First-principles data

low-density a-InGaZnO4 (ρ = 5.24 g/cm³), O atom (neighbours Ga at 1.83 Å (which has 4 O), Zn at 1.90 Å (3 O), In at 2.08 Å (6 O); 2.93 Å from the defect) at an O vacancy (charge 0; the missing O was bonded to 2 Ga and 2 Zn; nearest metals Ga at 1.5 Å, Ga at 1.6 Å, Zn at 2.5 Å, Zn at 3.3 Å and Zn at 3.6 Å) by r²SCAN (remark: not checked against measurements; a learned potential made the glass; with the core hole its sign may differ) → initial-state O 1s core-level shift (CLS) from the mean O binding energy in the defect-free film -0.50 eV, initial-state ΔBE(O 1s) vs. the same atom without the defect -0.40 eV
amorphous phase of In-Ga-Zn-O with 2:1:1 cation stoichiometry, O atom (bonded to 2 In, 1 Ga and 1 Zn; 3.32 Å from the defect) at an O vacancy holding one H (charge +1; as H on metal; the missing O was bonded to 1 In and 2 Ga; nearest metals Ga at 1.8 Å, In at 2.0 Å, Ga at 2.7 Å, Zn at 3.2 Å and In at 3.3 Å) by r²SCAN (remark: not checked against measurements; a learned potential made the glass; without the cell's charged background, about 0.2 eV higher per unit of positive charge; with the core hole its sign may differ) → initial-state O 1s core-level shift (CLS) from the mean O binding energy in the defect-free film -0.02 eV, initial-state ΔBE(O 1s) vs. the same atom without the defect 0.09 eV